{"formula": "LiYS2(11-20) slab", "sg": "R-3m", "case": "7.7 Å film", "xc": "GLLB-SC", "computed direct band gap [eV]": 4.323}
{"formula": "m-hafnium oxide(010) slab", "case": "10.3 Å film", "xc": "SevenNet-0 (machine-learned potential)", "γ_surf [J m-2]": 2.3}
{"formula": "InGa3Se3S", "sg": "P3m1", "case": "neutral Se vacancy (site 1 of 3), 32-atom cell, from the pure elements", "xc": "rVV10", "remark": "doubtful: it includes the strain energy of another functional's geometry", "ΔE_f [eV]": 2.6}
{"formula": "BaMg2Tl(110) slab", "sg": "Fm-3m", "case": "8.1 Å film", "xc": "DFT (PBEsol)", "work function [eV]": 3.1}
{"formula": "rock-salt LiCl", "sg": "Fm-3m", "case": "(110) surface, 3.6 Å film", "xc": "RPBE", "ionization potential (IP) [eV]": 7.2}
{"formula": "Sr3ZrHf2O9", "sg": "Cmmm", "xc": "DFT (PBEsol)", "V/N [A^3/atom]": 14}
{"formula": "gallium antimonide", "case": "Vac_Sb^{×}, 32-atom cell, Sb-rich", "xc": "DFT (PBEsol)", "remark": "doubtful", "ΔE_f [eV]": 2.6}
{"formula": "PdAu", "sg": "P-6m2", "case": "(11-20) surface, 7.0 Å film", "xc": "DFT (PBEsol)", "γ_surf [J m-2]": 1.6}